DFT results

ScPd7 (space group I4/mmm)
functional: r2SCAN meta-GGA
volume: 15.3 A^3/atom

Cd3Si2I6F8(01-13) surface (space group P-3)
functional: r2SCAN meta-GGA
surface energy per unit area: 0.06 J/m²

Na3CuAl4O8 (space group P1)
functional: HSE06 hybrid DFT
enthalpy of formation: -2.51 eV/atom

Ni2SiO4 (space group Pnma), (010) surface
functional: PET-MAD
MLIP molecular adsorption energy of H2 (MLIP-relaxed structures): -0.29 eV

Sr2In2S3 (space group I2_13)
functional: HSE06 hybrid DFT
calculated band gap: 0.39 eV

Ni9Pt (space group Cmmm)
functional: r2SCAN meta-GGA
bulk elastic modulus: 219 GPa

PrSi2(112) surface (space group I4_1/amd)
functional: r2SCAN meta-GGA
surface energy per unit area: 0.68 J/m²

Hf4TaGe3 (space group I4/mcm)
functional: r2SCAN meta-GGA
rigidity modulus: 66 GPa
Young's modulus (Y): 173 GPa

Na3AgY4CdF18(0001) surface (space group P3)
functional: r2SCAN meta-GGA
surface energy per unit area: 0.76 J/m²

CaSi4O9(100) surface (space group P-1)
functional: r2SCAN meta-GGA
VBM depth below vacuum: 5.39 eV

Be2PoTe (space group P3m1), H at an interstitial site
functional: the study of a defect (r²SCAN+rVV10, against HSE06's band edges)
energy of formation of the defect with the Fermi energy at the gap centre, in the growth limit that favours it: 1.20 eV

SiSe (space group Cmcm)
functional: r²SCAN+rVV10
magnetic moment per atom: 0.00 μ_B/atom

PdZr2N3 (space group P2_1/m)
functional: r2SCAN meta-GGA
enthalpy of formation: -1.27 eV/atom

Bi2O3 (space group P2/c)
functional: r²SCAN+D4
calculated band gap: 2.59 eV
measured: Bi2O3 (α, P21/c): band gap 2.84 eV (powder)

Pt10Au3Hg2B2 (space group P31m)
functional: DFT-LDA
rigidity modulus: 42 GPa
Young's modulus (Y): 118 GPa

TlYSe2(100) surface (space group Fd-3m)
functional: r²SCAN+rVV10
EA (semi-local DFT): 3.02 eV
semilocal ionization energy: 4.22 eV